compound; symmetry; case; theory; remark; electronic DOS in a window of about ±0.4 eV centered on the Fermi energy [states/eV per atom]
Ga5AlN5As; Cm; -; OFR2; -; 0.041
Co3Si2; #164; -; HSE06; -; 0.230
Ti2O3; #71; Zr_{Ti}, 25% Zr doping; HSE06; doubtful: it relaxed to a cell whose proportions differ from the given one's by over 8%; 0.088
Zr3O; #167; Pd_{Zr}, 1 in every 24 substituted; BEEF-vdW; -; 0.697
AgAuCuGa2; #42; -; HSE06; -; 0.254
TaNi; #194; Pd_{Ni}, 1 in every 18 substituted; LDA; -; 1.107
PdCu19; #123; Li_{Cu} (site 3 of 8), 2.63% Li doping; PBEsol; -; 0.311
Sc2Ni12P7; #174; Hf_{Sc} (15-fold site), 1 in every 4 substituted; r²SCAN; -; 0.494